At the DFT (r2SCAN) level, triclinic Au13In2 (space group P-1) shows a shortest Au–Au bond length of 2.78 angstrom and a distance between the nearest gold and indium atoms of 2.80 angstrom.
According to DFT (r2SCAN), tetragonal Sc2RuAl (space group P4/mmm) has a maximum ρλ over the transport axes of 17.8 ×10⁻¹⁶ Ω m².
According to hybrid DFT (HSE06), monoclinic Yb2PdWO6 (space group C2/m) has a highest Pd on-site moment magnitude within atom-centered spheres of 0.71 μ_B and a highest Yb on-site moment magnitude within atom-centered spheres of 0.57 μ_B.
According to DFT (r2SCAN), BaAuGa2Ge (space group I4mm) has a Fermi-level density of states g(E_F) in the presence of SOC of 0.34 per eV per atom.
According to DFT (r2SCAN), orthorhombic Sc2Ni3Ge4 (space group Cmce) has an absorptive part of the interband relative permittivity at 0.5 eV of 71, an absorptive part of the interband relative permittivity at 0.75 eV of 43, an absorptive part of the interband relative permittivity at 1 eV of 35, an absorptive part of the interband relative permittivity at 1.25 eV of 32, an absorptive part of the interband relative permittivity at 1.5 eV of 25 and an absorptive part of the interband relative permittivity at 2 eV of 18.
According to r²SCAN+U, hexagonal Cs3UF8 (space group P63mc) has a net magnetic moment μ of 0.1 Bohr magnetons per atom.
At the r²SCAN+rVV10 level, hexagonal WMo3Te6Se2 (space group P-6m2) shows a second-order elastic constant C11 of 146 GPa, a second-order elastic constant C12 of 34.0 GPa, a second-order elastic constant C13 of 11.4 GPa, a second-order elastic constant C33 of 44.9 GPa and a second-order elastic constant C44 of 17.5 GPa.
According to DFT (r2SCAN), Ni3Pt12Cu (space group P4/mmm) has a net magnetic moment μ of 0.0 Bohr magnetons per atom.
At the DFT (r2SCAN) level, orthorhombic La2Pd5Al3 (space group Ibam) shows a La-site V_zz of 2.33 ×10²¹ V/m², an asymmetry parameter of the electric field gradient at La of 0.39, a La quadrupolar coupling constant C_Q (absolute value) of 11.6 MHz and a highest pure quadrupole resonance frequency of lanthanum of 2.44 MHz.
According to r²SCAN+U+rVV10, tetragonal Ag2CoCl4 (space group I-42m) has a m_e* of 21.00 m0.
According to r²SCAN+rVV10, C8H4KNO2 (space group P21/c) has an avg. Bader vol. (K) of 19.6 Å3, an avg. Bader vol. (C) of 9.4 Å3, an avg. Bader vol. (O) of 17.5 Å3, an avg. Bader vol. (N) of 16.1 Å3 and an avg. Bader vol. (H) of 6.9 Å3.
According to DFT (r2SCAN), rhombohedral Hf3ZrCo4 (space group R-3m) has a Fermi-level DOS projected onto Hf 5d orbitals (per eV per Hf atom) of 0.46, a Fermi-level DOS projected onto Zr 4d orbitals (per eV per Zr atom) of 0.55 and a Fermi-level DOS projected onto Co 3d orbitals (per eV per Co atom) of 0.15.
At the DFT (r2SCAN) level, monoclinic Ce2VWN6 (space group P21/c) shows an avg. Bader vol. (Ce) of 15.6 Å3, an avg. Bader vol. (V) of 6.8 Å3, an avg. Bader vol. (W) of 9.4 Å3 and an avg. Bader vol. (N) of 11.5 Å3.
At the DFT (r2SCAN) level, orthorhombic K3LiSi4 (space group Pnma) shows an avg. Bader vol. (K) of 24.4 Å3, an avg. Bader vol. (Li) of 4.0 Å3 and an avg. Bader vol. (Si) of 37.7 Å3.
According to DFT (r2SCAN), In2Sn (space group Fm-3m) has a number of electrons in occupied 5s states per In atom of 1.4, an occupied In 5s band centre relative to E_F of -4.67 eV, a number of electrons in occupied 5p states per In atom of 1.6, an occupied In 5p band centre relative to E_F of -3.71 eV, a number of electrons in occupied 5s states per Sn atom of 1.4 and an occupied Sn 5s band centre relative to E_F of -7.39 eV.
At the r²SCAN+U level, triclinic Fr6NiSi2O8 (space group P-1) shows an energy above the ground-state hull of 12 meV/atom, a density of 6.77 g/cc and a DFT+SOC formation energy of -2.149 eV atom⁻¹.